Simulation summary

amorphous SiO2 with 4.1 OH per nm², band of the antisymmetric deformation of CH3 bonded to N (2 modes per cell) at the reacting site after the step O-H* + (O)2Hf(NEtMe)2* → (O)3Hf(NEtMe)* + HNEtMe (earlier: Hf(NEtMe)4 binds at O-H and loses NEtMe as HNEtMe, then the grafted group loses NEtMe as HNEtMe to another O-H), 1.5 nm² cell by rev-vdW-DF2 (remark: not checked against measurements; one small patch, and a learned potential made the glass; the product may have lower forms) → IR intensity per cell with the field normal to the surface 2.0 km/mol